the study of a defect (r2SCAN, against HSE06's band edges) gives the Ag<sub>i</sub> defect in SrAl<sub>2</sub>O<sub>4</sub> [Pnma] an energy of formation of the defect with the Fermi energy at the gap centre, in the growth limit that favours it of 7.30 eV and an E<sub>f</sub>(Ag_i) at E<sub>F</sub> = E<sub>VBM</sub> + E<sub>g</sub>/2 with μ_Ag at its elemental value of 7.30 eV.